{"formula": "clean Ru(0001) surface", "case": "reaction Hf(MeCp)2Me2 → Hf(MeCp)Me2* + MeCp* (Hf(MeCp)2Me2 = dimethylbis(methylcyclopentadienyl)hafnium) at a full inhibitor layer of butanethiol (bound by BuSH → C4H9S* + ½ H2; 5.7 per nm²), less one molecule per cell,, 1.57 nm² cell, gas at 10 Pa", "xc": "transition-state theory on r2SCAN+rVV10", "remark": "not checked against measurements; from a constrained structure, not a true saddle; with estimated vibrations", "log10 of the attempt frequency for reaction from the adsorbed state in s⁻¹ at 250 °C": 11.8, "lg(k/s⁻¹) for the reaction starting from the adsorbed state, 250 °C": -38.8}
{"formula": "clean Cu(111) surface", "case": "reaction HfCl4 → HfCl3* + Cl* at a full inhibitor layer of benzoic acid (bound by PhCOOH → C7H5O2* + ½ H2; 5.4 per nm²), 1.48 nm² cell, gas at 10 Pa", "xc": "transition-state theory on r2SCAN+rVV10", "remark": "not checked against measurements; an inhibitor lifts off the surface, over an unknown barrier; from a constrained structure, not a true saddle; includes a rearrangement of the surface; the inhibitors move aside, over an unknown barrier; the top may be a constrained point on the way into the layer; with estimated vibrations", "log10 of the attempt frequency for reaction from the adsorbed state in s⁻¹ at 250 °C": 14.0, "lg(k/s⁻¹) for the reaction starting from the adsorbed state, 250 °C": -10.2}
{"formula": "clean W(110) surface", "case": "reaction Ta(NtBu)(NMe2)3 → Ta(NtBu)(NMe2)2* + NMe2* (Ta(NtBu)(NMe2)3 = (tert-butylimido)tris(dimethylamido)tantalum) at a full inhibitor layer of butanethiol (bound by BuSH → C4H9S* + ½ H2; 6.1 per nm²), 1.48 nm² cell, gas at 10 Pa", "xc": "transition-state theory on r2SCAN+rVV10", "remark": "not checked against measurements; from a constrained structure, not a true saddle; with estimated vibrations", "log10 of the attempt frequency for reaction from the adsorbed state in s⁻¹ at 250 °C": 9.1, "lg(k/s⁻¹) for the reaction starting from the adsorbed state, 250 °C": -76.6}